DFT results

compound, case, theory, remark, maximum harmonic vibrational wavenumber of H [1/cm], net Bader charge of H [e]
V_OH defect (one H inside an O vacancy) in a-In-Ga-Mg-O with In:Ga:Mg = 1:1:1, "charge +1, with H bonded to Ga at 1.64 Å, Ga at 1.69 Å, and 2.70 Å from the nearest O", r²SCAN, a learned potential made the glass; this method's wavenumbers just missed their lab check, 1760, -0.45
"H_i defect in amorphous In-Sn oxide, cation ratio In:Sn = 5:1", "charge -1, with H bonded to In at 1.82 Å, In at 2.08 Å, and 2.34 Å from the nearest O", r²SCAN, a learned potential made the glass; this method's wavenumbers just missed their lab check, 1496, -0.43
V_OH defect (one H inside an O vacancy) in a-In-Hf-Zn-O with In:Hf:Zn = 3:1:2, "charge +1, with H bonded to Hf at 1.96 Å, Hf at 2.00 Å, and 2.43 Å from the nearest O", r²SCAN, a learned potential made the glass; this method's wavenumbers just missed their lab check, 1734, -0.63
H-occupied O vacancy in amorphous In-Ti oxide with In:Ti = 5:1, "charge -1, with H bonded to In at 1.86 Å, In at 2.14 Å, and 2.57 Å from the nearest O", r²SCAN, a learned potential made the glass; this method's wavenumbers just missed their lab check, 1357, -0.46
H-occupied O vacancy in amorphous In-Hf oxide with In:Hf = 5:1, "charge -1, with H bonded to In at 1.88 Å, Hf at 2.42 Å, and 2.63 Å from the nearest O", r²SCAN, a learned potential made the glass; this method's wavenumbers just missed their lab check, 1210, -0.53
interstitial H in amorphous In2O3 (in cells of 150 atoms), "charge -1, with H bonded to In at 1.82 Å, In at 2.25 Å, and 2.46 Å from the nearest O", r²SCAN, a learned potential made the glass; this method's wavenumbers just missed their lab check, 1523, -0.44
an O vacancy holding one H in amorphous In-Si-Zn oxide (In:Si:Zn = 3:1:2), "charge +1, with H bonded to In at 1.73 Å, and 2.48 Å from the nearest O", r²SCAN, a learned potential made the glass; this method's wavenumbers just missed their lab check, 1807, -0.37
an O vacancy holding one H in amorphous In-Sn oxide (In:Sn = 1:1), "charge -1, with H bonded to Sn at 1.78 Å, and 2.33 Å from the nearest O", r²SCAN, a learned potential made the glass; this method's wavenumbers just missed their lab check, 1641, -0.45
"H_i defect in amorphous In-Al-Zn oxide, cation ratio In:Al:Zn = 3:1:2", "charge -1, with H bonded to In at 1.79 Å, and 2.56 Å from the nearest O", r²SCAN, a learned potential made the glass; this method's wavenumbers just missed their lab check, 1531, -0.42
H-occupied O vacancy in amorphous In-W oxide with In:W = 5:1, "charge -1, with H bonded to In at 1.81 Å, In at 2.39 Å, and 2.48 Å from the nearest O", r²SCAN, a learned potential made the glass; this method's wavenumbers just missed their lab check, 1502, -0.45